Simulation summary

DFT-PBEsol run on Ag6As2O6SeS in R3, #146 finished: lowest optical phonon frequency at Γ (imaginary shown as negative) = 16.82 cm⁻¹
N12 run on ordered Cd0.25Hg0.75Te in P-4m2, #115 finished: lowest optical phonon frequency at Γ (imaginary shown as negative) = 22.56 cm⁻¹
PET-OMat-S (machine-learned potential) run on Pt5Fe in Cmmm, #65 finished: lowest optical phonon frequency at Γ (imaginary shown as negative) = 89.44 cm⁻¹
SevenNet-0 (machine-learned potential) run on ordered Zr0.5Ti1.5N in Amm2, #38 finished: lowest optical phonon frequency at Γ (imaginary shown as negative) = -26.84 cm⁻¹
DFT (r2SCAN) run on ordered CaCuSb0.25As0.75 in I4mm, #107, at 20 gigapascals finished: lowest optical phonon frequency at Γ (imaginary shown as negative) = 80.15 cm⁻¹
DFT (r2SCAN) run on TaLi3Se2Te2 in Cmm2, #35 finished: lowest optical phonon frequency at Γ (imaginary shown as negative) = 40.79 cm⁻¹, one-third of the trace of the high-frequency dielectric tensor = 3.643, isotropically averaged refractive index n(λ → ∞) = 1.909
DFT (r2SCAN) run on Cs2Y2MgCdSe6 in Amm2, on the lattice of Cs2Y2MgZnSe6 finished: lowest optical phonon frequency at Γ (imaginary shown as negative) = 38.00 cm⁻¹, one-third of the trace of the high-frequency dielectric tensor = 4.791, isotropically averaged refractive index n(λ → ∞) = 2.189
r2SCAN+D3(BJ)-ATM run on CuYOTe in P4/nmm, #129 finished: lowest optical phonon frequency at Γ (imaginary shown as negative) = 53.34 cm⁻¹, one-third of the trace of the high-frequency dielectric tensor = 7.975, isotropically averaged refractive index n(λ → ∞) = 2.824, n_e − n_o = -0.194
DFT (r2SCAN) run on GaBa in R-3m, #166, ε_[11-20] = -3%, uniaxial finished: lowest optical phonon frequency at Γ (imaginary shown as negative) = 39.45 cm⁻¹
DFT (r2SCAN) run on Y2N in I41/amd, #141 finished: lowest optical phonon frequency at Γ (imaginary shown as negative) = 129.9 cm⁻¹
DFT-PBEsol run on ordered In0.5Ga0.5Pd in Cmcm, #63 finished: lowest optical phonon frequency at Γ (imaginary shown as negative) = 37.49 cm⁻¹
DFT (r2SCAN) run on Ta2Ca4O9 in P63/m, #176 finished: lowest optical phonon frequency at Γ (imaginary shown as negative) = -77.61 cm⁻¹